Computed values

low-density amorphous InGaZnO4 (5.53 g/cm³), O atom (bonded to 2 In and 2 Zn; 2.97 Å from the defect) at an O vacancy holding one H (charge +1; as H on metal; the missing O was bonded to 1 Ga and 2 Zn; nearest metals Ga at 1.7 Å, Zn at 2.0 Å, Ga at 3.0 Å, Zn at 3.1 Å and Ga at 3.7 Å) | DFT (r2SCAN) (remark: not checked against measurements; a learned potential made the glass; without the cell's charged background, about 0.2 eV higher per unit of positive charge; with the core hole its sign may differ) | initial-state ΔBE(O 1s) vs. the O mean in the defect-free film: 0.62 eV | initial-state O 1s core-level binding energy shift relative to the same atom in the defect-free structure: 0.10 eV
O-covered Al3Ta(110) surface with Al termination (atomic O adlayer), surface cell area 1.4 nm² | rev-vdW-DF2 (remark: the surface itself rearranges; lies above a mixture of thinner and denser layers in rev-vdW-DF2; may be far too high, as forms that rebuild the surface were set aside) | work function of the adsorbate-covered surface at 17.2 per nm²: 4.64 eV | mean Bader charge per adsorbate at 17.2 per nm²: -1.64 e
gas-phase reaction Mg(NiPr2)2 → Mg(NHiPr)(NiPr2) + propene | ωB97M-V//PBE0-D3(BJ) (remark: not checked against measurements) | ΔrH(298 K): 78.0 kJ mol⁻¹ | Gibbs free energy of reaction at 298 K and 1 bar: 18 kJ mol⁻¹ | Gibbs free energy of reaction at 500 K and 1 bar: -24 kJ mol⁻¹ | Gibbs free energy of reaction at 700 K and 1 bar: -66 kJ mol⁻¹
amorphous Ga-Zn oxide (Ga:Zn = 2:1), O atom (bonded to 1 Ga and 2 Zn; 3.50 Å from the defect) at interstitial H (charge +1; as a hydroxyl; nearest metals Zn at 2.3 Å, Ga at 2.4 Å, Zn at 2.6 Å, Zn at 2.8 Å and Ga at 3.1 Å) | HSE06 on r²SCAN geometries (remark: such values missed their lab check; a learned potential made the glass; the sign means little, as η is near 1) | ¹⁷O quadrupolar coupling constant C_Q: -3.61 MHz
CH3CHCH3 adsorbed on Si-terminated C49-TiSi2(021) (axes a < c < b) | RPBE//rev-vdW-DF2 (remark: the same calculation in rev-vdW-DF2 missed its lab check) | formation energy ΔEf with respect to gaseous CH4 and H2: 2.18 eV
Ti-alloyed polar Pca2₁ Hf0.5Zr0.5O2 with Ti on 6.25% of cation sites, (001) layer strained biaxially by -1%, random alloy modelled by a single Hf15Zr15Ti2O64 SQS, no domain walls, long axis as 1 and polarization direction as 3, fluorite taken as the nonpolar reference | r²SCAN+rVV10 (remark: not checked against measurements) | effective piezoelectric coefficient d33,f of a clamped film along the film normal: -3.24 pm/V
Ir(111) surface with a 1/4 ML (2×2) oxygen overlayer in fcc hollow sites, C atom (bonded to 3 H and N; C-N 1.40 Å; one of 2 alike) of intact adsorbed SiMe2(NMe2)2, surface concentration Γ = 0.98 nm⁻² | r²SCAN+rVV10 | shortest C–H bond length: 1.09 Å | longest C-H bond distance: 1.19 Å | vertical position with respect to the top non-H surface atom prior to adsorption: 1.8 Å
clean RuAl(110) surface, Si atom (bonded to 2 N and 2 C) of intact adsorbed SiMe2(NMe2)2, surface concentration Γ = 1.00 nm⁻² | r²SCAN on r²SCAN+rVV10 geometries (remark: the hole is probably overscreened in this small cell) | net Bader charge of the core-ionized silicon atom, core-hole charge included: 2.23 e | Bader electrons gained by the adsorbate upon core-hole creation (overestimates the charge transfer): 0.49
BAs (F-43m), (110) APB, after a lateral shift from the ideal structure, 2% in-plane biaxial compressive strain | PBEsol on r²SCAN geometries (remark: not checked against measurements) | fault energy per unit area: 317 mJ/m²
alpha-SnO (P4/nmm), interstitial Al atom, best-case growth conditions for incorporation, μ_Al = -4.02 eV with the elemental standard state as zero | r²SCAN+rVV10 with HSE06 band edges (remark: an unsure finite-size correction; a lower state may be missing; the defect may not keep this charge in a larger cell; not checked against measurements) | defect formation energy ΔHD,q (q = +2, EF = EV): 4.49 eV
dissociation of adsorbed MoHCl3 into adsorbed MoCl3 and H on Mo(110) | rev-vdW-DF2 (remark: this method puts whole depositions too far uphill) | ΔE_rxn (species adsorbed separately): 0.49 eV
monomeric trimethylaluminum on bare Rh(111), undissociated, 1.01 molecules/nm² | rev-vdW-DF2 (remark: the same calculation in r2SCAN+rVV10 missed its lab check) | adsorption energy with respect to half a free trimethylaluminum dimer: -1.79 eV
tetragonal rutile SnO2, Mg substituting for Sn, charge 0, spin 1, about C2v symmetry, nucleus: O with 2 Sn at 2.15 to 2.18 Å and 1 Mg at 2.22 Å, with the most spin, mean of 2 alike | hybrid DFT (HSE06) | local p-channel spin population (PAW-sphere projection): 0.719 electrons
In-Zn-O in the amorphous phase (In:Zn at. ratio 1:1), O atom (bonded to 2 In and 1 Zn at 1.89 to 2.14 Å), quenched sample no. 2, free of defects | LAK on r²SCAN geometries (remark: such values missed their lab check; a learned potential made the glass) | ¹⁷O quadrupolar coupling constant C_Q: 6.04 MHz
I₂ fault on (0001) in hcp Ru0.917Pt0.083 solid solution with random site occupancy, no solute redistribution | RPBE on r²SCAN geometries (remark: the same calculation in r2SCAN missed its lab check) | stacking-fault energy γSF: 447 mJ/m²
clean monoclinic HfO2(-111) surface, reaction Hf(acac)3* + Hacac(g) → Hf(acac)4* + H* (on O) at a top Hf atom (originally bonded to 6 O), 1.31 nm² surface cell | RPBE//r²SCAN+rVV10 (remark: not checked against measurements; a state may be metastable; crowded by its periodic images) | reaction energy of ligand uptake: 0.65 eV
a-SiO2 (4.1 OH/nm²), reaction O-H* + Hf(NMe2)4 → O-Hf(NMe2)3* + HNMe2 (Hf(NMe2)4 = tetrakis(dimethylamido)hafnium) at a full inhibitor layer of HCOOH (bound by HCOOH + OH* → CHO2* + H2O; 4.1 per nm²), less one molecule per cell,, supercell area 1.45 nm², p_gas = 10 Pa | transition-state theory on HSE06-D3(BJ)//r²SCAN+rVV10 (remark: not checked against measurements; from a constrained structure, not a true saddle; one patch of a glass that a learned potential made; the slab has a lower form; with estimated vibrations) | log10 of the site-normalised net rate (s⁻¹) at 150 °C, parallel reactions not considered: 3.5 | log10 of the site-normalised net rate (s⁻¹) at 250 °C, parallel reactions not considered: 1.9 | log10 of the site-normalised net rate (s⁻¹) at 350 °C, parallel reactions not considered: 0.7
baddeleyite-type HfO2, interstitial H atom adjacent to an interstitial N atom, total magnetic moment 1 μB for q = +1 and 0 μB for q = 0, metastable configuration at q = 0 | hybrid DFT (HSE06) (remark: one charge is never the lowest (negative U)) | (+/0) donor level above the valence band: 2.12 eV | (+/0) donor level below the conduction band: 3.60 eV
C-type Dy2O3, Ge substituting for Dy, substitutional 8a site bonded to 6 O, mean bond length at the site 2.28 Å, atoms exchanged with the pure elemental phases | r²SCAN with HSE06 band edges (remark: the guest's 4f shell is frozen; not checked against measurements) | formation energy for EF in the middle of the band gap: 5.85 eV | defect charge state q (EF at midgap): 1 e
amorphous 2:1:3 indium-gallium-zinc oxide, Ga atom (bonded to 4 O; to 5 O without the defect; 2.38 Å from the defect) at an O vacancy (charge 0; the missing O was bonded to 2 In, 1 Ga and 1 Zn; nearest metals In at 1.9 Å, In at 2.2 Å, Ga at 2.4 Å, Zn at 3.0 Å and Zn at 3.4 Å) | DFT (r2SCAN) (remark: such values missed their lab check; a learned potential made the glass; includes a lasting rearrangement of the glass) | gallium-71 quadrupolar coupling C_Q: 23.8 MHz | asymmetry parameter of the nuclear quadrupole interaction: 0.49
nitrogen substituting for oxygen near the interface of amorphous SiO2 on amorphous InGaZnO4, model 2, depth in a-InGaZnO4 = 3.5 Å, relative to interface 1 | hybrid DFT (HSE06) (remark: one site in one model; this method missed its lab check) | +1/-1 trap level above the valence band edge of amorphous InGaZnO4: 1.24 eV
amorphous In-Ga-Zn oxide (In:Ga:Zn = 1:4:1), O atom (bonded to 2 Ga and 1 Zn; 3.92 Å from the defect) at interstitial H (charge -1; as a hydroxyl; nearest metals Ga at 2.4 Å, Ga at 2.4 Å, Ga at 2.4 Å, Ga at 2.5 Å and Ga at 2.8 Å) | DFT (r2SCAN) (remark: not checked against measurements; a learned potential made the glass; it may ionize in a larger cell; metals trap two of the electrons, and in HSE06 such forms are almost never as stable as charge +1; without the cell's charged background, about 0.2 eV higher per unit of positive charge; with the core hole its sign may differ) | initial-state ΔBE(O 1s) vs. the O mean in the defect-free film: 0.21 eV | initial-state O 1s core-level binding energy shift relative to the same atom in the defect-free structure: 0.15 eV
tetragonal (P42/nmc) ZrO2 with Al on 6.25% of the cation sites and compensating vacancies on 1.56% of the O sites, stress-free, one quasi-random Zr30Al2O63 cell | DFT (LDA) (remark: not checked against measurements) | short lattice constant of the pseudocubic cell: 5.014 Å | intermediate edge length of the pseudocubic cell: 5.018 Å | largest pseudocubic lattice parameter: 5.096 Å
V2N (P-31m), interstitial Ru | PBEsol on r²SCAN geometries (remark: not checked against measurements) | impurity formation energy of Ru with μ_Ru = E_bulk(Ru): 4.96 eV